Computed values

Formula	Symmetry	System	Theory	Remark	Result
La2SiO5	P21/c	Ti substituting for La (8-fold site), 1 in 8	DFT-r2SCAN	-	total spin magnetic moment of the cell 1 μB
NaMoTl2F6	Fm-3m	point defect Pb_Tl, 1 in every 6 substituted	r2SCAN+rVV10	-	total spin magnetic moment of the cell 9.908 μB; largest local magnetic moment (spin contribution) 1.972 μB
Ga4AlP2Sb3	Cm	point defect Se_P (next to 1 Al and 3 Ga), 1 in every 6 substituted	DFT-HSE06	doubtful	total spin magnetic moment of the cell 0.000 μB; largest local magnetic moment (spin contribution) 0.000 μB
Ag2CdSnSSe3	Cm	Fe substituting for Sn, 1 in 4	DFT-r2SCAN	-	total spin magnetic moment of the cell 4.009 μB; largest local magnetic moment (spin contribution) 3.549 μB
half-Heusler HfRhAs	-	point defect Rh_i (q = 0), simulation box of 24 atoms	vdW-DF-C09	-	total spin magnetic moment of the cell 1.074 μB; largest local magnetic moment (spin contribution) 0.443 μB
VTaO4	C2/m	point defect Ta_i (q = 0), simulation box of 36 atoms	DFT-PBEsol	-	total spin magnetic moment of the cell 16.97 μB; largest local magnetic moment (spin contribution) 1.928 μB
lithium niobite (LiNbO2)	-	point defect Au_Nb, 1 in every 8 substituted	mBJ	-	total spin magnetic moment of the cell 2 μB; largest local magnetic moment (spin contribution) 0.418 μB
LiFeAl2O6	C2/m	Ru substituting for Fe, 1 in 5	DFT-r2SCAN	not the ground state	total spin magnetic moment of the cell 15 μB; largest local magnetic moment (spin contribution) 2.570 μB
YScN2	R3m	neutral Sc vacancy (site 2 of 4), 48-atom cell	r2SCANh	doubtful	total spin magnetic moment of the cell 1 μB
Mg3Zn5S5Se3	P3m1	point defect F_i (q = 0), simulation box of 48 atoms	DFT-PBEsol	doubtful	total spin magnetic moment of the cell 0.324 μB; largest local magnetic moment (spin contribution) 0.066 μB
Ba2Si	P31m	point defect Ga_Si (3-fold site), 1 in every 9 substituted	DFT-PBEsol	-	total spin magnetic moment of the cell 1 μB; largest local magnetic moment (spin contribution) 0.259 μB
GaAlPSb	P3m1	point defect Va_Al (q = 0) (next to 1 P and 3 Sb), simulation box of 48 atoms	DFT-PBEsol	doubtful	total spin magnetic moment of the cell 0.273 μB; largest local magnetic moment (spin contribution) 0.015 μB
HgZn7Se8	Pm	point defect Sb_Se (site 3 of 8), 1 in every 16 substituted	DFT (LDA)	doubtful	total spin magnetic moment of the cell 0.333 μB; largest local magnetic moment (spin contribution) 0.138 μB
MgCd2ZnO4	P3m1	neutral Cd vacancy (site 3 of 4), 48-atom cell	r2SCAN+D3(BJ)	doubtful: the moment doesn't fit the electron count, so bands are partly filled on this k-mesh	total spin magnetic moment of the cell 1.578 μB; largest local magnetic moment (spin contribution) 0.400 μB
CdSb2O6	P-31m	point defect Va_Sb (q = 0), simulation box of 27 atoms	DFT-r2SCAN	-	total spin magnetic moment of the cell 5 μB; largest local magnetic moment (spin contribution) 0.641 μB
La2FeCoO6	R-3	Sn substituting for Co, 1 in 4	DFT-PBEsol	doubtful	total spin magnetic moment of the cell 19 μB